| Formula | Symmetry | Case | Method | Remark | Result |
|---|---|---|---|---|---|
| AuIn2Sb2 | P-3m1 | - | DFT-PBEsol | doubtful: it includes the strain energy of another functional's geometry | formation enthalpy 0.1 eV per atom |
| K3Mn2FeF9 | P63/mmc, No. 194 | - | DFT-r2SCAN | - | largest single-site spin moment (m_max) 4.580 μ_B |
| orthorhombic ZnSiN2 | Pna21 | -2% uniaxial strain along [010] | DFT-PBEsol | - | effective mass of electrons 0.34 mₑ |
| WPt3 | I4/mmm, No. 139 | - | PET-OMat-S (machine-learned potential) | - | volume per atom 15 Å3/atom |